Computed values

According to r2SCAN+rVV10, a neutral Ga atom on Al's site in H-covered AlN(0001)-2×2 with N adatoms (computational cell spanning 1.00 nm^2) (remark: its k-points omit Γ, so the gap may be too wide) has a highest occupied level of the slab (with Ga in the top atomic layer (a covered site), relative to vacuum) of -6.20 eV, a lowest unoccupied level of the slab (with Ga in the top atomic layer (a covered site), relative to vacuum) of -1.94 eV, a highest occupied level of the slab (with Ga in the top atomic layer (a site that bears an adatom), relative to vacuum) of -6.26 eV and a lowest unoccupied level of the slab (with Ga in the top atomic layer (a site that bears an adatom), relative to vacuum) of -2.11 eV. At the r2SCAN+rVV10 level, a full inhibitor layer of (dimethylamino)dimethyl(3,3,3-trifluoropropyl)silane (bound by SiMe2(C2H4CF3)(NMe2) + H* → SiC5H10F3* + C2H7N) on methylated amorphous SiO2 with 2.8 Si-CH3/nm² and 1.4 OH/nm² (model of SiOCH) (1.45 nm² supercell, coverage of 0.7 molecules/nm²) (remark: another form might fill its gaps; one patch of a glass that a learned potential made; the slab may have a lower form) shows a slab E_HOMO (vacuum level = 0) of -7.08 eV and a lowest unoccupied level of the slab relative to vacuum of -1.15 eV. According to r2SCAN+rVV10, the reaction N-SiH2Cl* + NH2 → N-SiHCl* + NH3 (hydrogen abstraction by a radical; following N-H* + SiH2Cl2 → N-SiH2Cl* + HCl; the grafted Si is bonded to one NH of the surface) on β-Si3N4(0001) with 6.0 NH2 and 6.0 NH per nm² (1.50 nm² cell) has a highest occupied level of the slab relative to the vacuum level after the reaction and removal of any gaseous product of -4.77 eV, a lowest unoccupied eigenvalue of the final-state slab (E_vac = 0, any gas-phase product removed) of -2.66 eV and an outward dipole of the supercell after the reaction and removal of any gaseous by-product, minus that of the pre-reaction surface of -0.05 e Å. At the r2SCAN+rVV10 level, the etch step (*C)3SiF + H(g) → (*C)2SiHF + *C• (H• breaking the Si-C back bond, from the Si side) on 4H-SiC(0001), with one F on each top Si atom (0.98 nm² cell) (remark: on the hexagonally stacked one of this polytype's two terraces) shows a highest occupied level of the slab relative to the vacuum level before reaction of -8.52 eV, a lowest unoccupied level of the slab relative to the vacuum level before reaction of -5.75 eV and a dipole change Δμ per cell along the outward surface normal (TS minus starting surface) of 0.04 e Å.